Simulation summary

bare (111)-oriented iridium surface, intact adsorbed EtOH, at a coverage of 0.98/nm² by r²SCAN on r²SCAN+rVV10 geometries → work function after adsorption 4.58 eV
regular Zn–O bond near the interface between amorphous InGaZnO4 and amorphous SiO2 on top of it, 0.6 Å into the amorphous SiO2 from interface 1, total charge 0, reaction: Zn-O + H2O → Zn-OH + H-O by HISS (remark: one path at one site in one model; the bonds that change differ from those named; not checked against measurements) → forward reaction barrier 2.08 eV, reverse reaction barrier 0.32 eV, reaction energy ΔEr (EFS − EIS) 1.76 eV
ordered Hf0.5Zr0.5O2 (space group Pc, monoclinic), substitutional titanium on the hafnium site (Ti_Hf), ordered alloy, lowest-energy configuration for each charge state by DFT (r2SCAN) (remark: the supercell may bias an open shell's anisotropy; not checked against measurements) → lowest principal value of the force dipole tensor at defect charge q = -1, Fermi level at the top of the valence band (positive when it dilates the crystal) -3.4 eV, intermediate principal double-force moment of the defect (elastic dipole, positive = expansive), charge -1, Fermi level at the top of the valence band 0.1 eV, highest elastic dipole principal value for the defect with charge -1, Fermi level at the top of the valence band (expansion positive) 0.6 eV
a-La2O3/a-SiO2 interface with a nearby oxygen vacancy, 0.5 Å into the amorphous La2O3 from interface 1, total charge +2, reaction: H in the O vacancy + H on a nearby anion → the vacancy + H2 by hybrid DFT (HSE06) (remark: one path at one site in one model; the end is hardly a minimum; not checked against measurements) → reaction energy ΔEr (EFS − EIS) 3.64 eV
NaSnS2 (space group R-3m), r2SCAN structure by HSE06 + Boltzmann transport with a constant relaxation time (remark: the same calculation in r2SCAN missed its lab check on Hall coefficients for a constant mean free path; the lattice has imaginary phonons at 295 K in one or more functionals; a component's sign depends on the scattering that is assumed; so anisotropic that a polycrystal's value can lie far from the mean) → ordinary RH at 295 K (H ∥ a, low-field limit, negative if electron-like) -3.46 ×10⁻¹⁰ m³/C, low-field ordinary Hall coefficient RH at 295 K for B ∥ c -6.50 ×10⁻¹⁰ m³/C, orientationally averaged weak-field ordinary Hall coefficient at 295 K -4.47 ×10⁻¹⁰ m³/C
amorphous oxide with a metal composition of In:Ga:Zn = 3:1:1, O atom (bonded to 2 In and 1 Ga; 2.87 Å from the defect) at an O vacancy holding one H (charge +1; as H on metal; the missing O was bonded to 2 In and 2 Zn; nearest metals Zn at 2.0 Å, In at 2.1 Å, In at 2.4 Å, Zn at 2.6 Å and Zn at 3.1 Å) by HSE06 on r²SCAN geometries (remark: such values missed their lab check; a learned potential made the glass) → C_Q (e²qQ/h) of ¹⁷O 1.97 MHz
aluminum arsenide (AlAs), substitutional iron on the aluminum site (Fe_Al), 1×10^20 uncharged defects per cm³, each with 5 unpaired electrons by HSE06 (partly with r²SCAN force constants) + T-matrix and Boltzmann transport (remark: the same calculation in r2SCAN missed its lab check; leaves out scattering by the defect's spin or reorientation) → κL (300 K, defect mass perturbation only) 76.0 W/mK, lattice thermal conductivity at 300 K with defect scattering from force-constant changes only 63.5 W/mK
gallium nitride (GaN), substitutional sodium on the gallium site (Na_Ga), charge 0, spin 1, about Cs symmetry, nucleus: N with 3 Ga at 1.87 to 1.88 Å and 1 Na at 2.18 Å, 3.64 Å from the atom with the most spin by r²SCAN on HSE06 geometries (remark: in a test radical the isotropic part was over 25% off the all-electron value) → isotropic part of the nitrogen-14 hyperfine tensor 3.47 MHz, ¹⁴N anisotropic hyperfine constant b (A∥ = a + 2b) 2.55 MHz
amorphous oxide with a metal composition of In:Ga:Zn = 3:1:2, O atom (bonded to 1 In and 3 Zn; 3.95 Å from the defect) at an O vacancy (charge 0; the missing O was bonded to 1 In, 1 Ga and 2 Zn; nearest metals Ga at 1.8 Å, Zn at 1.9 Å, Zn at 2.4 Å, In at 2.5 Å and In at 3.4 Å) by DFT (r2SCAN) (remark: such values missed their lab check; a learned potential made the glass) → C_Q (e²qQ/h) of ¹⁷O 2.28 MHz, asymmetry ηQ of the quadrupole coupling tensor 0.77
a Si dangling bond (backed by three Si) near the interface of Al2O3 on Si(001), 0.9 Å into the Si from interface 1, the upper (001) face of Si against Al2O3, total charge 0, reaction: Si• + HF → Si-F + H by RPBE + transition-state theory with a kT/h prefactor (remark: one path at one site in one model; the released atom ends up bonded, not free; more than one step, with one saddle converged; not checked against measurements) → log10 kr (s⁻¹, ZPE-corrected, T = 125 °C) 9.4, log10 kr (s⁻¹, ZPE-corrected, T = 400 °C) 11.1
Pd-Zn compound Pd2Zn (space group Pnma, orthorhombic), r²SCAN geometry, b < a < c setting by LAK → areal ballistic conductance for transport normal to the (001) plane 0.442 ×10¹⁵ S/m², areal ballistic conductance for transport normal to the (100) plane 0.464 ×10¹⁵ S/m², areal ballistic conductance for transport normal to the (010) plane 0.298 ×10¹⁵ S/m², areal ballistic conductance for transport normal to the (110) plane 0.403 ×10¹⁵ S/m², areal ballistic conductance for transport normal to the (101) plane 0.479 ×10¹⁵ S/m², areal ballistic conductance for transport normal to the (011) plane 0.354 ×10¹⁵ S/m²
the gas-phase reaction SnMe3(vinyl) → SnHMe3 + C2H2 by ωB97M(2)//PBE0-D3(BJ) (remark: not checked against measurements) → enthalpy of activation at 298 K (one step) 335.9 kJ mol⁻¹